First-principles data

| Crystal | Symmetry | System | Method | Remark | Isotropic ¹⁷O hyperfine coupling a [MHz] | Axial ¹⁷O hyperfine coupling b (A∥ = a + 2b) [MHz] | Quadrupole coupling eQVzz/h of ¹⁷O [MHz] | Field-gradient asymmetry η | Net spin on the atom (in its Voronoi cell) [electrons] | Net s spin on the atom (in its PAW sphere) [electrons] |
|---|---|---|---|---|---|---|---|---|---|---|
| monoclinic HfO2 | P21/c | interstitial Cu, charge 0, spin 1/2, about C1 symmetry, nucleus: O with 4 Hf at 2.12 to 2.30 Å, 2.86 Å from the atom with the most spin | HSE | this charge is never the stable one | -14.9 | -7.70 | -0.45 | 0.67 | 0.068 | 0.002 |
| quartz (SiO2) | P3_221 | platinum at an interstitial site (Pt_i), charge -1, spin 1/2, about C1 symmetry, nucleus: O with 2 Si at 1.62 to 1.63 Å and 1 Pt at 2.34 Å, 2.34 Å from the atom with the most spin | HSE | this charge is never the stable one | -29.0 | -3.55 | -5.37 | 0.50 | 0.032 | 0.003 |